DFT results

## pristine cobalt (0001) substrate, surface Co atom (bonded to 9 Co, and to 2 C of the adsorbate; 0.2 Å above the adsorbate-free surface's top heavy atom; one of 2 alike) beside intact adsorbed RuCp2, at a coverage of 1.19/nm²
PBEsol ΔSCF on r2SCAN+rVV10 geometries results
remark: its lab check passed, but had no case like this; partly dissociated, with a bond stretched by over 18%; at best metastable, as a reacted form is lower; about the mean of a spin-split line
XPS chemical shift of Co 2p3/2 from the substrate component: -0.15 eV